formula & system & theory & shortest Ge-Cu distance from the solute [Å] & net Bader charge of the Ge solute [e] & Voronoi atomic volume of segregated Ge [Å³] \\
\hline
Cu (fcc) sigma-9 (221)[11̄0] symmetric tilt boundary containing Ge & lowest-energy site, one solute atom per 0.77 nm² & r²SCAN & 2.38 & -0.06 & 12.0 \\